crystal  symmetry  functional  result
SrZnC2O6  R-3  BLYP  wavenumber of the lowest-lying optical phonon at the Brillouin zone centre (negative if imaginary) 83.20 cm⁻¹
SrCaAuSb  F-43m  hybrid DFT (HSE06)  electron effective mass m* 0.31 m_0